With rev-vdW-DF2, we obtain for the reaction Ir(cod)(Cp)* + O* → Ir(Cp)* + cyclo[CH(O)CH2CH2CHCHCH2CH2CH]* on Ir(211) (cod: 1,5-cyclooctadiene) (remark: the saddle is only one stage's, and another may be higher; the barrier may be far too high, as the path may not begin at the reactant's lowest pose; DFT didn't follow the whole path) a r(Ir···C) of the scissile bond in the transition structure of 2.16 Å, a length of the forming C-O bond in the transition state of 2.16 Å, a ν‡ (magnitude of the imaginary frequency, fixed slab) of 231 cm-1, a Bader charge on the adsorbate in the transition state (net) of -0.47 e and an E_ZPE(TS) − E_ZPE(IS) of -0.14 eV.